Computed values

When the gas-phase dissociative ionization e⁻ + FeCpH(CO)2 → FeCp(CO)2 + H⁺ + 2 e⁻ is calculated with ωB97M-V//ωB97X-D3(BJ) (remark: not checked against measurements), the thermochemical threshold at 0 K is 16.06 eV.
We ran rev-vdW-DF2 on r²SCAN+rVV10 geometries on one Ca atom on free-standing monolayer 1H-WS2 with two neighbouring empty S columns (remark: the same calculation in r2SCAN+rVV10 missed its lab check) and found that its binding energy at the most stable site, relative to the free atom (positive = bound) is 3.52 eV, its saddle-point energy for permeation relative to the free atom is 0.87 eV, its energy change from an adatom on the pristine sheet to the most stable site is -2.66 eV and its E_TS for penetration vs. adatom on the pristine sheet is 1.73 eV.
We ran B2GP-PLYP-D3(BJ)//ωB97X-D3(BJ) on gaseous InCl2(SMe) (name: dichloro(methanethiolato)indium) (remark: not checked against measurements) and found that its vertical ionization energy is 9.66 eV, its IE_ad is 9.17 eV, its E(neutral) − E(anion) with both at the neutral equilibrium geometry is 0.72 eV, its adiabatic electron affinity (AEA) is 1.96 eV and its first VDE of the corresponding monoanion is 3.13 eV.
We ran RPBE//r²SCAN+rVV10 on the etch step (*Ge)2(*SiCl)GeCl + Cl2(g) → (*Ge)2GeCl2 + *SiCl2 (Cl2 breaking the Ge-Si dimer bond) on Si0.5Ge0.5(100)-(2×1):Cl (one Cl per dimer atom) (Ge site with initial bond lengths Ge–Cl 2.16 Å, Ge–Ge 2.44 and 2.45 Å, Ge–Si 2.47 Å, cleavage of the 2.47 Å bond, 1.22 nm² surface cell) (remark: not checked against measurements; one random arrangement of the alloy) and found that its pre-reaction adsorption energy (negative = favorable) is 0.09 eV, its reaction energy from separated reactants to product is -0.17 eV and its reaction energy at the most favourable site found (product relative to separated reactants) is -0.35 eV.